Computed values

Ga3Al3N4P2 in P3m1, neutral Ga-on-P antisite (site 1 of 2), 36-atom cell by PBEsol => DOS near EF (about ±0.4 eV) 0.095 states/eV per atom
PdPtSe2Te2 in Pc, (010) facet, d_slab = 19.6 Å by r2SCAN => work function φ 4.6 eV
Cu3Ga3Rh in P63/m, (0001) facet, d_slab = 8.2 Å by HSE06 => work function φ 4.6 eV
Pd4RuSc5 in P4/mmm, (110) facet, d_slab = 9.1 Å by HSE06 => work function φ 3.7 eV
In3La3RhSi2 in P31m, neutral indium-on-lanthanum antisite defect, 27-atom supercell, referenced to the pure elements by PET-OMAD-S (machine-learned potential) => formation enthalpy 1.9 eV
Hf5Fe4Cu in P4/mmm, (101) surface, 9.1 Å film by r2SCAN => E_surf 2.8 J/m²
AgCu3S2Se4Si2 in P1 by PET-OMAD-S (machine-learned potential) => V/N 20 Å3/atom
rhombohedral Al4C3 in R-3m, tungsten on the aluminum site (4-fold site), 1/28 substitution by LDA (remark: doubtful: it includes the strain energy of another functional's geometry) => ΔE_sub 3.7 eV
YRh6Si4 in P-6m2, Pd substituting for Rh (4-fold site), 1 in 18 by r2SCAN => lattice parameter a 6.978 Å, lattice constant c 3.766 Å, mean dopant-site bond length (CN = 4) 2.497 Å, per-atom volume change ΔV/V0 0.296 %
Ca2O7Ta2 in C2/m, (110) facet, d_slab = 10.9 Å by r2SCAN => E_vac − E_CBM 2.1 eV
AuScY2 in Imm2 by PET-OMAD-S (machine-learned potential) => compression modulus 58 GPa
S5Se3VW3 in Pm, neutral vacancy on the selenium sublattice (site 1 of 3), 24-atom supercell, referenced to the pure elements by r2SCAN+rVV10 => formation enthalpy 3.2 eV
Y2Nb2C3 in C2/m by MACE-MPA-0 (machine-learned potential) => heat of formation -0.5 eV/atom
Ge6S3SeTe2 in P1, Bi substituting for Te (site 1 of 2), 1 in 4 by PBEsol => ΔE_sub 0.9 eV
Hf3Mn4Ta in P4/mmm, (110) facet, d_slab = 10.9 Å by PET-OMat-S (machine-learned potential) => E_surf 2.0 J/m²
HfSe2Te2Zr in P3m1 by r2SCAN+D3(BJ) (remark: doubtful) => DOS near EF (about ±0.4 eV) 0.227 states/eV per atom
S2Sc4Se in R-3m, neutral vacancy on the scandium sublattice (3-fold site), 28-atom supercell, referenced to the pure elements by HSE06 (remark: doubtful: it includes the strain energy of another functional's geometry) => formation enthalpy 2.2 eV
Cu2IrMg3 in P-3m1 by SevenNet-l3i5 (machine-learned potential) (remark: without LO-TO splitting) => highest phonon wavenumber at q = 0 (without LO–TO splitting) 296 cm^-1
Cd2Se5Zn3 in R3m by HSE06 => lattice parameter a 4.147 Å, lattice constant c 51.20 Å
Fe2Si in P-3m1, aluminum on the silicon site, 1/12 substitution by PBEsol => lattice parameter a 3.890 Å, lattice constant c 4.780 Å, mean dopant-site bond length (CN = 8) 2.428 Å, per-atom volume change ΔV/V0 0.450 %
Al4La2Pt3Sn in P-4m2 by r2SCAN => DOS near EF (about ±0.4 eV) 0.546 states/eV per atom
As3SiTi2 in P-4m2 by r2SCAN => lattice parameter a 3.521 Å, lattice constant c 7.814 Å
AlAs2In2Sb in I-4m2, (100) facet, d_slab = 4.3 Å by HSE06 => E_surf 0.4 J/m²
CaCuLaTe3 in P21/m by r2SCAN+rVV10 => heat of formation -1.4 eV/atom